First-principles data

PBEsol run on Ir3NiSi2 (P-4m2) finished: N(E) within ~0.2 eV of EF = 0.596 states/eV per atom, VRH shear modulus G = 75.55 GPa, E_VRH = 205.9 GPa, elastic stiffness coefficient c11 = 347.0 GPa, elastic stiffness coefficient c12 = 236.0 GPa, elastic stiffness coefficient c13 = 166.0 GPa
TM run on AlBaMg (I4/mmm) finished: N(E) within ~0.2 eV of EF = 0.679 states/eV per atom